{"compound": "non-crystalline In–Ga–Zn oxide with [In]:[Ga]:[Zn] = 2:1:2", "system": "Ga atom (bonded to 4 O; 3.94 Å from the defect) at an O vacancy holding one H (charge +1; as H on metal; the missing O was bonded to 2 In and 2 Zn; nearest metals Zn at 1.8 Å, Zn at 1.9 Å, In at 2.2 Å, In at 2.6 Å and Ga at 3.4 Å)", "method": "LAK on r2SCAN geometries", "remark": "such values missed their lab check; a learned potential made the glass", "quadrupole coupling C_Q of ⁷¹Ga [MHz]": -9.1}
{"compound": "platinum silicide (PtSi)", "space_group": "Pnma", "system": "freestanding nanowire (growth direction [100], diameter 0.45 nm), modeled as a periodic Pt3Si3 cell of 6 atoms", "method": "RPBE on rescaled r2SCAN geometries", "remark": "partly reconstructed from the ideal cut", "density of states at the Fermi level (broadened, with the Fermi level inside its gap) [states/(eV atom)]": 0.0020}
{"compound": "diffusive transport of oxygen along the Σ3[1-10](111) symmetric tilt GB in aluminum (fcc)", "method": "RPBE", "remark": "the same calculation in r2SCAN missed its lab check", "segregation energy from its most stable site in bulk Al (negative if bound) [eV]": 0.00}
{"compound": "Sc-doped wurtzite GaN with Sc on 33.3% of cation sites", "system": "(0001) thin film under -1% biaxial strain, one quasirandom Ga32Sc16N48 supercell", "method": "r2SCAN+rVV10", "remark": "not checked against measurements", "static permittivity perpendicular to c (at fixed strain)": 10.46, "static permittivity along c (at fixed strain)": 12.55}
{"compound": "TaReSi", "space_group": "P-62m", "system": "r2SCAN structure", "method": "HSE06 + Boltzmann transport with a constant relaxation time", "remark": "the same calculation in r2SCAN missed its lab check on Hall coefficients for a constant mean free path; the mean Hall coefficient's sign depends on the scattering that is assumed; may not be converged", "ordinary weak-field Hall coefficient at 295 K (negative if electron-like) (field along a) [×10⁻¹⁰ m³/C]": -2.74, "ordinary weak-field Hall coefficient at 295 K (negative if electron-like) (field along c) [×10⁻¹⁰ m³/C]": -1.94, "ordinary weak-field Hall coefficient at 295 K (negative if electron-like) (averaged over directions) [×10⁻¹⁰ m³/C]": -2.47}
{"compound": "hafnium monosilicide (HfSi)", "space_group": "Pnma", "system": "N_i", "method": "PBEsol + defect scattering theory", "remark": "not checked against measurements; only the initial slope, as a whole at.% may add far less; spin-orbit coupling would change it", "residual resistivity in the dilute limit (averaged over directions) [μΩ cm per at.%]": 68.1}
{"compound": "NH3 on Co/Si-terminated CoSi(100)", "method": "detailed balance with unit sticking on rev-vdW-DF2", "remark": "this method missed its lab check on binding energies", "log10 of the desorption rate constant in s⁻¹ (200 °C)": 3.8, "log10 of the desorption rate constant in s⁻¹ (300 °C)": 5.9, "log10 of the desorption rate constant in s⁻¹ (400 °C)": 7.3}
{"compound": "non-crystalline In–Ga–Zn oxide with [In]:[Ga]:[Zn] = 1:3:2", "system": "Ga atom (bonded to 4 O; to 5 O without the defect; 3.41 Å from the defect) at interstitial H (charge -1; as a hydroxyl; nearest metals Ga at 2.4 Å, Zn at 2.5 Å, In at 3.1 Å, Ga at 3.4 Å and Zn at 3.7 Å)", "method": "HSE06 on r2SCAN geometries", "remark": "such values missed their lab check; a learned potential made the glass; it may ionize in a larger cell; metals trap two of the electrons, and in HSE06 such forms are almost never as stable as charge +1", "quadrupole coupling C_Q of ⁷¹Ga [MHz]": -21.0}
{"compound": "a-Si2N2O (NH2: 1.7 nm⁻², OH: 3.4 nm⁻², NH: 3.4 nm⁻²)", "system": "reaction Mo(CO)6 → Mo(CO)5* + CO, cell footprint 1.18 nm², gas pressure set to 10 Pa", "method": "transition-state theory on rev-vdW-DF2//r2SCAN+rVV10", "remark": "this method missed its lab check on sticking probabilities; its edge-sharing tetrahedra may be unusually reactive; one patch of a glass that a learned potential made; the slab has a lower form", "Arrhenius activation energy of the reaction from the adsorbed state (250 °C) [eV]": 1.18, "log10 of the rate constant of the reaction from the adsorbed state in s⁻¹ (250 °C)": 1.8, "log10 of the reverse rate constant in s⁻¹ (250 °C)": 9.1, "log10 of the reaction probability per collision (250 °C)": -11.5}
{"compound": "H-covered Si(111)", "system": "reaction SnCl4(g) + H* → SnCl3* + HCl(g) (exchange with a surface group; the two bonds swap partners) at a surface Si atom, 1.15 nm² cell", "method": "transition-state theory on r2SCAN+rVV10", "remark": "not checked against measurements; other bonds change too", "log10 of the rate constant of crossing the barrier in s⁻¹ (from the adsorbed state, 800 °C)": 4.8}
{"compound": "gaseous CHF2CHF", "system": "name: 1,2,2-trifluoroethyl radical", "method": "binary-encounter-Bethe (BEB) theory on Hartree-Fock orbitals with an ωB97M-V threshold", "remark": "not checked against measurements", "total electron-impact ionization cross section at 70 eV [Å²]": 6.05, "total electron-impact ionization cross section at 100 eV [Å²]": 6.51, "total electron-impact ionization cross section at 200 eV [Å²]": 5.96, "total electron-impact ionization cross section at 500 eV [Å²]": 3.92, "total electron-impact ionization cross section at 1000 eV [Å²]": 2.49}
{"compound": "bare W(110)", "system": "ordered monolayer of the phosphonic acid C12H11O3P (R-PO(OH)2 → RPO3H* + ½ H2, R = biphenyl-4-yl), 4.72 molecules per nm², 2 per cell", "method": "optB88-vdW on rev-vdW-DF2 geometries", "remark": "this kind of calculation missed its lab check; such changes were mostly too negative; noisy by about 0.05 eV", "change in work function on coating [eV]": -2.57}
{"compound": "the aqueous cleavage of the Si-O bond of Si(OH)3-OTi(OH)3 (a cluster model of a silicate of Ti) by HF with H3O⁺", "system": "3 further explicit waters, etchant at 1 mol/L, its parts already together, associative path", "method": "PBE0-D3(BJ)/SMD//B3LYP-D4", "remark": "this method missed its lab check; includes the metal's uptake of water; the metal may hold too few waters; forms with a further bridge, which can be much lower, were left out", "Gibbs energy of the reactant complex relative to the separated reactants (25 °C) [kJ/mol]": -0.2, "Gibbs energy of the first transition state relative to the separated reactants (Si-F forms, 25 °C) [kJ/mol]": 41.6, "Gibbs energy of the first intermediate relative to the separated reactants (adduct, 25 °C) [kJ/mol]": 13.9, "Gibbs energy of the second transition state relative to the separated reactants (H transfer, 25 °C) [kJ/mol]": 15.3, "Gibbs energy of the second intermediate relative to the separated reactants (adduct, 25 °C) [kJ/mol]": 8.2, "Gibbs energy of the third transition state relative to the separated reactants (H transfer, 25 °C) [kJ/mol]": 37.6}
{"compound": "low-density SiO2 glass", "system": "one Ne atom, site of lowest insertion energy in one supercell, nearest atom of the unperturbed glass 3.08 Å from its center, tightest contact Ne–O 3.08 Å, thermal motion neglected", "method": "r2SCAN+rVV10", "remark": "the glass is a bond-switching model", "Bader charge of Ne [e]": -0.01, "largest displacement of an atom of the glass [Å]": 0.01, "strain energy of the glass [eV]": 0.00}
{"compound": "hydroxylated anatase TiO2(001), with 4.7 terminal OH per nm², after adsorbing 3.1 HCl per nm²", "system": "1.28 nm² cell", "method": "rev-vdW-DF2//r2SCAN+rVV10", "shift of the vacuum level from the unmodified surface (against the potential deep in the slab) [eV]": 0.16}
{"compound": "otherwise H-terminated Si(110)", "system": "reaction AsH3(g) → AsH2* + H* (dissociative adsorption) at two bonded surface atoms (bare Ge and bare Ge), surface supercell of 1.25 nm²", "method": "HSE06-D3(BJ)//r2SCAN+rVV10 with a ωB97M-V cluster correction", "remark": "r2SCAN+rVV10 missed its lab check on barriers", "activation barrier (from the adsorbed state) [eV]": 0.93, "transition-state energy (relative to the separated reactants) [eV]": 0.17, "reverse barrier [eV]": 2.17}
{"compound": "amorphous indium zinc oxide with an atomic In:Zn ratio of 1:1", "system": "O atom (neighbours In at 2.15 Å (which has 5 O), In at 2.21 Å (6 O), In at 2.26 Å (6 O), In at 2.45 Å (5 O)), defect-free quenched configuration #2, spectral broadening 1 eV, measured ZnO peak used as the energy calibration standard", "method": "r2SCAN with half a core hole", "remark": "not checked against measurements; a learned potential made the glass", "peak cross-section of the O K-edge absorption (1st of 2 peaks) [Mb]": 1.03, "peak cross-section of the O K-edge absorption (2nd of 2 peaks) [Mb]": 1.13}
{"compound": "gas-phase reaction POCl3 + HF → POFCl2 + HCl", "method": "CCSD(T)//PBE0-D3(BJ)", "remark": "not checked against measurements; the barrier from the reactants' complex may be much higher", "activation enthalpy at 298 K (one step, from separated reactants) [kJ/mol]": 209.1}
{"compound": "gas-phase cleavage of the parent ion CF3OCHF2⁺ into the fragment ion CHF2OCF2⁺ and atomic F", "system": "parent molecule: difluoromethyl trifluoromethyl ether", "method": "ωB97M-V//ωB97X-D3(BJ)", "remark": "not checked against measurements; the ion is at best metastable", "dissociation energy at 0 K [eV]": 0.60}
{"compound": "an O vacancy holding one H in amorphous In-Ga-Zn oxide (In:Ga:Zn = 1:4:1)", "system": "charge -1, with H bonded to Ga at 1.53 Å, and 2.50 Å from the nearest O", "method": "r2SCAN", "remark": "a learned potential made the glass; this method's wavenumbers just missed their lab check", "highest harmonic wavenumber of H [cm-1]": 2087, "Bader charge of H [e]": -0.41}
{"compound": "a-HfO2/a-InGaZnO4 stack", "system": "Ga atom (bonded to 3 O at 1.91 to 2.00 Å and 1 In at 2.96 Å; 1.6 Å from the defect's centre; 6.6 Å into the amorphous InGaZnO4 from the interface) at an O vacancy (charge 0; 6.5 Å into the amorphous InGaZnO4 from the interface) in a stack", "method": "HSE06", "remark": "one small model of the interface", "intrinsic-atomic-orbital (IAO) charge of Ga (ground state) [e]": 0.63}
{"compound": "gaseous TiCl(OH)3", "system": "name: chlorotrihydroxotitanium", "method": "ωB97X-D3(BJ)", "Hirshfeld charge on the Ti atom [e]": 0.64, "Hirshfeld charge on the Cl atom [e]": -0.21, "Hirshfeld charge on each hydroxo ligand [e]": -0.14}
{"compound": "β-silicon nitride", "space_group": "P6_3/m", "system": "Sb_N, charge -1, spin 1/2, on the N site with 3 Si at a mean 1.74 Å, about Cs symmetry, nucleus: Sb with 3 Si at 2.36 to 2.39 Å, part of the defect, 2.36 Å from the atom with the most spin", "method": "PBEsol on HSE06 geometries", "remark": "this charge is never the stable one; the isotropic part lacks core polarization; in a test radical the isotropic part was over 25% off the all-electron value", "isotropic ¹²¹Sb hyperfine coupling a [MHz]": -29.1, "axial ¹²¹Sb hyperfine coupling b (A∥ = a + 2b) [MHz]": -1.98}
{"compound": "tantalum disilicide (TaSi2)", "space_group": "P6_222", "system": "fluorine hopping between interstitial positions, direction of slowest transport, nearly the same in all directions", "method": "PBEsol + harmonic transition-state theory on rescaled r2SCAN geometries and vibrations", "remark": "not checked against measurements; most of the impurity would be trapped at vacancies, so a measured diffusivity would be lower", "log10 of the diffusivity in m²/s (100 °C)": -13.3, "log10 of the diffusivity in m²/s (400 °C)": -10.4, "log10 of the diffusivity in m²/s (800 °C)": -9.2, "activation energy of diffusion (Arrhenius slope at 400 °C) [eV]": 0.45, "log10 of the diffusion prefactor D0 in m²/s (400 °C)": -7.0}